At the HSEsol level, the (100) surface plane of ordered Hf0.5Ti0.5O2 (space group I-4m2, no. 119) (5.8 Å thick film) shows an ionization energy of 7.8 eV. According to PBE, the (11-20) surface plane of Hg2Cd3S3Se2 (space group R3m, no. 160) (4.3 Å thick film) has a surface energy of 0.2 J/m².